- MgPd5P [P4/mmm]: r2SCAN (remark: not checked against measurements) Mg s contribution to the projected density of states at the Fermi level 10 %, percentage Mg p character of the projected density of states at the Fermi level 1 %, Pd s contribution to the projected density of states at the Fermi level 14 %, percentage Pd p character of the projected density of states at the Fermi level 9 %, Pd d contribution to the projected density of states at the Fermi level 46 %, P s contribution to the projected density of states at the Fermi level 2 %
- GaSb, tin dopant on an antimony site (Sn_Sb): r²SCAN+rVV10 with HSE06 band edges (remark: this method missed its lab check) highest stable defect charge state 0.00 e, lowest stable net charge -1 e
- polar Pca2₁ phase of Hf0.5Zr0.5O2 with 6.25 cat.% Ti, (001) film at +2% biaxial strain, one quasi-random Hf15Zr15Ti2O64 cell, lowest unconstrained path found for polarization reversal in 32 formula units: PBEsol (remark: not checked against measurements; the path passes a structure below both polar states; its saddle is one of uniform reversal) energy barrier for polarization reversal 4.5 meV per formula unit
- fragmentation of adsorbed Al(C2H5)3I into Al(C2H5)2I and C2H5 adspecies on Al-terminated Al3Ti(110): harmonic transition-state theory on optB88-vdW//rev-vdW-DF2 (remark: the same calculation in rev-vdW-DF2 missed its lab check on barriers; the saddle is mainly another motion than the bond's breaking) log10(k1/s⁻¹), forward step, T = 200 °C 9.8, log10(k1/s⁻¹), forward step, T = 300 °C 10.4, log10(k1/s⁻¹), forward step, T = 400 °C 10.8, base-10 logarithm of the per-site reverse rate constant in s⁻¹ at 300 °C and unit coverages 7.8
- HfWSi [Pnma], r2SCAN structure, axes b < a < c: PBEsol ballistic conductance per unit area across the (001) plane 0.377 ×10¹⁵ S/m², ballistic conductance per unit area across the (100) plane 0.442 ×10¹⁵ S/m², ballistic conductance per unit area across the (010) plane 0.333 ×10¹⁵ S/m², ballistic conductance per unit area across the (110) plane 0.355 ×10¹⁵ S/m², ballistic conductance per unit area across the (101) plane 0.413 ×10¹⁵ S/m², ballistic conductance per unit area across the (011) plane 0.332 ×10¹⁵ S/m²
- WSi2, (110) surface, C11b structure, unreconstructed: LDA on rescaled PBEsol geometries (remark: not checked against measurements) surface energy γ 2.6 J m-2
- amorphous SiO2 slab carrying 4.1 F atoms per nm² of surface, etch step (*O)SiF3 + HF(g) → *OH + SiF4(g) (HF breaking the last Si-O back bond; once the site has reacted with 1 HF), at the Si that starts bonded to F at 1.56, F at 1.57, F at 1.57 and O at 1.61 Å, whose 1.61 Å bond breaks, 1.45 nm² cell: r²SCAN+rVV10 (remark: this method missed its lab check on barriers; one patch of a glass that a learned potential made; one site of one small amorphous model; the surface is metastable, as it has a lower form) reaction barrier measured from the adsorbed initial state 0.97 eV, transition-state energy relative to the separated reactants 0.71 eV, reverse barrier height measured from the adsorbed product state 1.24 eV
- Ca5Hg3 [No. 140], r2SCAN structure: r²SCAN + Boltzmann transport with a constant mean free path (remark: not checked against measurements) transverse orbital magnetoresistance ratio averaged over three axes for field times mean free path of 100 T nm 7.8 %, transverse orbital magnetoresistance ratio averaged over three axes for field times mean free path of 1000 T nm 120 %, ordinary (orbital) longitudinal magnetoresistance averaged over three axes at a field–mean-free-path product of 100 T nm 3.4 %, ordinary (orbital) longitudinal magnetoresistance averaged over three axes at a field–mean-free-path product of 1000 T nm 33 %
- non-crystalline GeO2, reaction Ge-O + H2O → Ge-OH + H-O of one molecule with one Ge-O bond, at one 1.76 Å bond picked as typical, with the attacked Ge bonded to 4 O, and the leaving O to 2 Ge at an angle of 126° to the bond: PBE0-D3(BJ) on r²SCAN+rVV10 geometries (remark: barely checked against measurements; a learned potential made the glass; other bonds change too; probably about 0.2 eV too low, to judge by coupled cluster on molecules; the highest of 2 saddles; includes the molecule's move from another atom, where it may react more easily) energy barrier relative to the most stable pre-reaction complex at the bond 1.49 eV
- Ti2ReB2 [P4/mbm], r2SCAN structure: PBEsol (ρ₀λ)_a, constant mean free path 28.9 ×10⁻¹⁶ Ω m², ρλ along the c axis at constant λ 10.3 ×10⁻¹⁶ Ω m², ρ×λ figure of merit (constant mean free path, from the isotropic average of the conductivity tensor) 18.0 ×10⁻¹⁶ Ω m²
- bare (111) face of copper, reaction HfCp(NMe2)3 → Hf(C5H5)(NMe2)2* + NMe2* (HfCp(NMe2)3 = (cyclopentadienyl)tris(dimethylamido)hafnium) at a full inhibitor layer of ethanol (bound by EtOH → C2H5O* + ½ H2; 4.7 per nm²), less one molecule per cell,, 1.48 nm² cell, gas at 10 Pa: transition-state theory on optB88-vdW//r²SCAN+rVV10 (remark: not checked against measurements; a product has no bond to the surface, and might desorb; an unconfirmed saddle; includes a rearrangement of the surface; the inhibitors move aside, over an unknown barrier; the product can fall back, so it assumes a further step that takes 1 s; with estimated vibrations) log₁₀ of the net reaction rate per surface site (s⁻¹) at 150 °C, side reactions ignored -4.1, log₁₀ of the net reaction rate per surface site (s⁻¹) at 250 °C, side reactions ignored -6.6, log₁₀ of the net reaction rate per surface site (s⁻¹) at 350 °C, side reactions ignored -8.3
- polar orthorhombic (Pca21) ZrO2 with Sr on 3.12% of the cation sites and W on 3.12% of the cation sites, stress-free, one quasi-random Zr30SrWO64 cell, single domain, axis 1 the long one and 3 along the polarization as counted from fluorite: r2SCAN (remark: not checked against measurements) piezoelectric coefficient e33 -1.86 C/m2, piezoelectric coefficient e31 -2.89 C/m2, piezoelectric coefficient e32 -2.14 C/m2, piezoelectric coefficient e15 -0.41 C/m2, piezoelectric coefficient e24 0.74 C/m2
- HfF4 surface with (100) orientation, ligand transfer F* + GeCl4 → Cl* + GeFCl3, which hands Cl to a top Hf atom (originally bonded to 6 F), 1.52 nm² cell: ωB97M-V//r²SCAN+rVV10 (remark: r2SCAN+rVV10 missed its lab check on barriers) reaction barrier with respect to the adsorbed reactant 0.73 eV, transition-state energy relative to the separated reactants 0.07 eV, Ea,rev (from the adsorbed products) 0.50 eV, overall energy barrier, desorption included (largest energy rise from any state to any later state) 0.98 eV
- CrB-type ZrAl [Cmcm], r2SCAN structure, axes a < c < b: r²SCAN+SOC ballistic conductance per unit area across the (001) plane 0.410 ×10¹⁵ S/m², ballistic conductance per unit area across the (100) plane 0.815 ×10¹⁵ S/m², ballistic conductance per unit area across the (010) plane 0.401 ×10¹⁵ S/m², ballistic conductance per unit area across the (110) plane 0.790 ×10¹⁵ S/m², ballistic conductance per unit area across the (101) plane 0.713 ×10¹⁵ S/m², ballistic conductance per unit area across the (011) plane 0.410 ×10¹⁵ S/m²
- the gas-phase dissociation CoCl(OH) → Co(OH) + Cl: PBE0-D3(BJ)//ωB97X-D3(BJ) (remark: not checked against measurements) bond strength (BDE, 0 K) 4.48 eV
- interstitial H in amorphous In-Ga-Zn oxide (In:Ga:Zn = 5:1:6), Fermi level at the conduction band minimum, against ½H2: HSE06 (relaxed in HSE06) (remark: a learned potential made the glass; not checked against measurements) standard deviation across samples of the minimum formation energy over all sites, charge +1 0.15 eV, sample-to-sample spread (1σ) in the formation energy at the most stable site for charge -1, taking only the hydride form for charge -1 0.22 eV
- gaseous SOCl2, name: thionyl chloride: ωB97M-V//ωB97X-D3(BJ) (remark: not checked against measurements) vertical ionization potential 11.09 eV, IE_ad 10.72 eV, EA_v 0.45 eV, anion VDE 4.55 eV
- free pair of neutral iridium and gold atoms, lowest electronic state found, relative to the separate atoms: scalar-relativistic PBE0 (remark: not checked against measurements) pair interaction energy at an interatomic distance of 1 Å 331.9 eV, pair interaction energy at an interatomic distance of 1.1 Å 206.3 eV
- baddeleyite-type HfO2, iridium dopant on a hafnium site (Ir_Hf), net spin 0 μB at charge -5 and 1 μB at charge -6, in a metastable form at charge -5: HISS (remark: the same atoms are lower as another defect; an unsure charge correction) ΔQ in the one-dimensional configuration coordinate diagram (-5/-6) 5.06 amu^½ Å, largest shift in atomic position between the relaxed -5 and -6 charge states 0.41 Å
- interstitial H in loosely packed, low-density amorphous InGaZnO4 (4.75 g/cm³), mean over sites: r2SCAN (remark: a learned potential made the glass; not checked against measurements; some of its traps are shallow in r2SCAN, and may ionise in a larger cell) hydride-to-hydroxyl conversion energy at charge -1 with two electrons trapped beside the OH -0.49 eV
- orthorhombic PbZrO3, gold dopant on a zirconium site (Au_Zr), with the pure elements as reservoirs: rev-vdW-DF2 with HSE06 band edges (remark: not checked against measurements) midgap formation energy 9.59 eV, defect charge state q (EF at midgap) -3 e
- an isolated pair of neutral C and In atoms, lowest electronic state found, head-on collision, by centre-of-mass energy: scalar-relativistic LDA (remark: not checked against measurements) apsis of the collision at 1 eV 1.535 Å, apsis of the collision at 3 eV 1.458 Å, apsis of the collision at 10 eV 1.299 Å, apsis of the collision at 30 eV 1.090 Å, apsis of the collision at 100 eV 0.836 Å, apsis of the collision at 300 eV 0.628 Å
- RuAl [No. 221], self-supporting film (orientation (110), thickness 0.63 nm), 3 atomic layers, with 7.9 O atoms/nm² adsorbed in an ordered layer on the top face: PBEsol on rescaled r²SCAN geometries (remark: functionals differ widely on its moments) density of states at the Fermi energy per conductor atom 1.02 states/(eV atom)
- SiMeCl3 adsorbed on bare α-Al2O3(0001), coverage 0.73 per nm², intact: r²SCAN+rVV10 (remark: at best metastable, as a reacted form is lower in r2SCAN+rVV10) shortest bond from adsorbate Cl to surface Al 2.42 Å, largest Si-Cl bond length change upon adsorption 0.077 Å, largest Si-C bond length change upon adsorption -0.017 Å, largest C-H bond length change upon adsorption 0.004 Å